| crystal | case | method | remark | result |
|---|---|---|---|---|
| amorphous InGaZnO4 | Ga atom (bonded to 4 O; 3.79 Å from the defect) at an O vacancy holding two H (charge 0; as two H on metals; the missing O was bonded to 1 In, 1 Ga and 1 Zn; nearest metals Ga at 1.9 Å, Zn at 2.3 Å, In at 2.5 Å, Ga at 2.8 Å and Ga at 3.1 Å) | r2SCAN meta-GGA | not checked against measurements; a learned potential made the glass; includes a lasting rearrangement of the glass; with the core hole its sign may differ | Ga 1s binding energy shift in the initial-state approximation, relative to the Ga mean in the pristine film -0.05 eV; defect-induced initial-state shift in the Ga 1s binding energy of the same atom -0.11 eV |
| gaseous SiFClBrI | name: bromochlorofluoroiodosilane | ωB97M-V//ωB97X-D3(BJ) | - | IP_vert 10.19 eV; adiabatic ionisation potential (AIP) 9.94 eV |
| Si-O bond breaking by aqueous HF/HCl etchant in the Si(CH3)(OH)2-OSiH3 cluster model of low-k carbon-doped oxide | explicit solvation by 3 extra waters, 1 molar etchant in preassociated form, associative channel, distinct from the lowest channel identified | LC-ωPBE-D3(BJ)/SMD//B3LYP-D4 | this method missed its lab check | Gibbs free energy barrier at 25 °C (largest rise from the reactants or any preceding minimum) 63.7 kJ mol⁻¹ |
| anatase-type TiO2 containing 1 oxygen vacancy and 2 Ti-site B for every 12 formula units | space group P1, fully optimized lattice, most stable atomic arrangement found, axes referred to ideal anatase with a ≤ b | PBEsol on r2SCAN+rVV10 geometries | this method missed its lab check | a-axis high-frequency permittivity ε∞ 5.74; b-axis optical permittivity 5.66; optical-frequency dielectric constant for E ∥ c 5.35 |
| amorphous Al2O3 with 7.2 OH per nm² | surface Al atom (bonded to 4 O, and to O of the adsorbate; 1.8 Å below the adsorbate-free surface's top heavy atom) beside reacted MeSO3H (split into CH3O3S (on Al) and H (on O)), coverage 0.90 per nm² | HSE06 ΔSCF on r2SCAN+rVV10 geometries | its lab check passed, but had no case like this; one small patch, and a learned potential made the glass; the surface is metastable, as it has a lower form; other products may be lower | EB(Al 2p3/2) − EB(substrate Al 2p3/2) 0.56 eV |
| gaseous AsF2Cl | name: chlorodifluoroarsine | binary-encounter-Bethe (BEB) theory on Hartree-Fock orbitals with an ωB97M-V threshold | not checked against measurements | ⟨σ_ion v⟩ for Maxwellian electrons at kT_e = 2 eV 6.6e-17 m³/s; ⟨σ_ion v⟩ for Maxwellian electrons at kT_e = 3 eV 7.6e-16 m³/s; ⟨σ_ion v⟩ for Maxwellian electrons at kT_e = 5 eV 6.4e-15 m³/s; ⟨σ_ion v⟩ for Maxwellian electrons at kT_e = 10 eV 4.1e-14 m³/s |
| otherwise clean AlN(10-10) surface | reaction C2H5* + H* → C2H6(g) (recombinative desorption) at two bonded surface atoms (Al-C2H5 and N-H), 1.23 nm² surface cell | HSE06-D3(BJ)//r2SCAN+rVV10 | not checked against measurements | reaction energy to the separated products 1.75 eV; surface reaction energy excluding product desorption 1.16 eV; energy required to desorb the gaseous product 0.59 eV |
| aqueous species Ag(S2O3)(H2O)⁻ | linear, singlet, ligand bound by 1 S; ligand, in any protonation state: thiosulfate | B3LYP-D4/C-PCM with 12 explicit outer waters | - | avg. d(Ag–S_ligand) 2.387 Å; mean Ag–O(water) bond distance 2.192 Å; number of hydrogen bonds donated to outer-sphere water molecules 2; number of hydrogen bonds donated to the solute by outer-shell water molecules 6 |
| non-crystalline In–Ga–Zn oxide with [In]:[Ga]:[Zn] = 4:1:1 | Zn atom (neighbours O at 1.92, 2.07, 2.10 and 2.22 Å; H at 1.76 Å; nearest metal In at 2.78 Å; 1.64 Å from the defect) at an O vacancy holding one H (charge -1; as H on metal; the missing O was bonded to 3 In and 1 Zn; nearest metals Zn at 1.6 Å, In at 2.1 Å, In at 2.2 Å, In at 3.6 Å and In at 3.7 Å) | HSE06 ΔSCF on r2SCAN geometries | not checked against measurements; a learned potential made the glass; it may ionize in a larger cell; metals trap two of the electrons, and in HSE06 such forms are almost never as stable as charge +1; includes a lasting rearrangement of the glass; without the cell's charged background, about 0.2 eV higher per unit of positive charge | Zn 2p BE shift vs. mean Zn BE of the defect-free film 0.52 eV |
| SiH3(NiPr2) on mono-Cl-terminated Ge(100)-(2×1), both dimer atoms carrying one Cl each | coverage 0.78 per nm², reacted: split into SiC6H16NCl (with Cl from the surface, unbound) and H (on Ge), 1 Si-H bond opened | HSE06-D3//r2SCAN+rVV10 | not checked against measurements; other products may be lower | energy change on reactive adsorption of the gas-phase molecule (negative if exothermic) -1.07 eV |
| B31 nickel monosilicide | migration of the carbon interstitial, path: the lowest for long-range travel along one line | r2SCAN meta-GGA | not checked against measurements | migration barrier 1.00 eV |
| β-Si3N4(0001) with 6.0 NH2 and 6.0 NH per nm² | I atom (bonded to Ti; accepting an H bond from N; one of 4 alike) of intact adsorbed TiI4, coverage 0.67 per nm² | HSE06 ΔSCF on r2SCAN+rVV10 geometries | its lab check passed, but had no case like this; a bond of the surface opens | I 3d5/2 BE (vs. E_vac of the adsorbate-free surface, one-point calibration to experiment) 622.58 eV |